DFT-PBEsol run on Ca₂CuF₈ (C2/m), under biaxial strain of +2% in the (010) plane finished: largest spin moment on one atom = 0.500 μB, energy relative to the unstrained cell = 4.242 meV/atom, mean in-plane stress, positive in tension = 3.119 GPa